According to PBE0, La1 O6 Rb1 Ti2 in P4/mmm has a theoretical band gap of 3.89 eV.
At the SevenNet-l3i5 (machine-learned potential) level, Cl1 Cs1 H1 K1 in P4mm shows a shear modulus (Hill average) of 8.04 GPa, a Young's modulus (Hill average) of 20.57 GPa, an elastic constant C11 of 29.68 GPa, an elastic constant C12 of 13.56 GPa, an elastic constant C13 of 8.55 GPa and an elastic constant C33 of 22.27 GPa.